Calculated properties

bare buckled-dimer Ge(100)-p(2×2) vs a-SiO2 (4.1 OH/nm²), initial uptake of SiHCl3 with no inhibitor, precursor at 10 Pa by transition-state theory on optB88-vdW//r²SCAN+rVV10 (no better than guessing on published processes) (remark: r2SCAN+rVV10 missed its lab check on sticking probabilities; first steps on ideal surfaces, not a film's selectivity; one patch of a glass that a learned potential made; the limits are for a further step that takes 1 s or no time; the slab has a lower form; this approach missed its lab check on selectivity; uptake on SiO2 may be too low) -> lower bound on log10 of the ratio of the uptake rate on bare Ge to that on SiO2 at 500 °C -0.3